First-principles data

We ran PBEsol on Cu$_4$S$_3$ (#176) and found that its modulus of elasticity in shear is 14 GPa and its Young's modulus E is 40 GPa.
We ran r²SCAN+rVV10 on CdSeS (#198) and found that its K$_0$ is 65 GPa.
We ran r2SCAN on La$_6$PaO$_{12}$ (#148) and found that its Wulff-averaged surface energy is 0.73 J m-2, its percentage of total facet area from the dominant form in the equilibrium morphology is 66 %, its flatness of the minimum-surface-energy crystal shape is 1.12, its elongation of the equilibrium crystal shape is 1, its Wulff shape sphericity Ψ is 0.87 and its formation energy of a 5-nanometer particle is -3.561 eV per atom.
When K$_2$Si$_3$O$_7$ (#36) is calculated with r2SCAN, the calculated band gap is 5.1 eV.
When the (101) CaNiSi surface (#62) (NM calculation) is calculated with PBEsol, the surface energy is 0.7 J m-2.
When MoPo$_2$O$_7$ (#14) is calculated with HSE06, the calculated band gap is 3.8 eV.
When the (20$\bar{1}$) Pb$_3$CdRu$_4$O$_{14}$ surface (#5) is calculated with r2SCAN, the surface energy is 0.9 J m-2.
When Mo2SbS2 (P21/m) is calculated with r2SCAN, the magnetic moment per atom is 0.0 Bohr magnetons per atom.